Computed values

When cyclo[CH(O)CHCHCHCHCH]* + * → cyclo[CCHCH(O)CHCHCH]* + H* over Rh(211) is calculated with r2SCAN+rVV10//rev-vdW-DF2 (remark: not checked against measurements; the slab's lower magnetic state isn't used), the reaction energy for separately adsorbed reactants and products is 0.17 eV.